Computed values

r2SCAN on HSE06 geometries predicts that substitutional carbon on the oxygen site next to substitutional carbon on the oxygen site (CO–CO) in ferroelectric orthorhombic HfO2 (charge +1, spin 1/2, on the O site with 4 Hf at a mean 2.18 Å and the O site with 4 Hf at a mean 2.18 Å, about C1 symmetry, nucleus: Hf with 6 O at 1.97 to 2.48 Å and 2 C at 2.27 to 2.29 Å, 2.27 Å from the atom with the most spin) (remark: the electron may be partly the host's own) has an integrated spin magnetization in the atom's Voronoi volume of 0.100 electrons.